Compound & Space group & Case & Functional & Electron band mass [m_e] \\
\hline
Cl & Cmce & +0.75% uniaxial strain along [100] & r2SCAN+D3(BJ) & 2.64 \\